- KBaBO<sub>3</sub> in C2/m, monoclinic: DFT-HSE06 mean distance from B to its 3 nearest neighbours 1.380 Å